r2SCAN+rVV10 predicts that an Al atom (bonded to 3 N, and to Ru of the surface) of intact adsorbed Al(NMe2)3 on ruthenium (0001) bearing a complete H adlayer in the fcc positions (at a coverage of 0.99/nm²) (remark: a bond of the surface opens) has a shortest Al–N bond of 1.81 Å, a longest Al-N bond distance of 1.90 Å, an aluminum–ruthenium bond distance to the surface of 2.63 Å and a z − z(top heavy atom of the adsorbate-free surface) of 2.5 Å. r2SCAN+rVV10 predicts that an Al atom (in C6H19AlN3; bonded to 3 N, and to O of the surface) of reacted Al(NMe2)3 (turned into C6H19AlN3 (with H from the slab, on O)) on Si(100)-(2×1), with one OH and one H on each dimer, and every OH on the same side of the row (coverage 0.85 per nm²) (remark: the surface is metastable, as it has a lower form; other products may be lower) has a shortest Al–N bond of 1.80 Å, a longest Al-N bond distance of 2.01 Å, an aluminum–oxygen bond distance to the surface of 1.72 Å and a z − z(top heavy atom of the adsorbate-free surface) of 1.5 Å. r2SCAN+rVV10 predicts that a surface Al atom (bonded to 3 N, and to Cl of the adsorbate; 1.7 Å below the adsorbate-free surface's top heavy atom) beside intact adsorbed HCl on AlN (0001) face with adsorbed fluorine (F/top-layer Al atomic ratio = 0.75) (at a coverage of 1.00/nm²) (remark: the slab has an unscreened polarization field; at best metastable, as a reacted form is lower; a bond of the surface opens) has a shortest Al–N bond of 1.88 Å, a longest Al-N bond distance of 1.89 Å and a surface–adsorbate Al–Cl bond length of 2.31 Å. r2SCAN+rVV10 predicts that an Al atom (bonded to 3 N, and to 3 Mo of the surface) of intact adsorbed Al(NMe2)3 on bare Mo(110) (coverage 0.89 per nm²) has a shortest Al–N bond of 1.90 Å, a longest Al-N bond distance of 1.92 Å, a shortest Al–Mo bond length to the surface of 2.65 Å, a longest adsorbate–surface Al–Mo bond of 2.74 Å and a z − z(top heavy atom of the adsorbate-free surface) of 2.2 Å.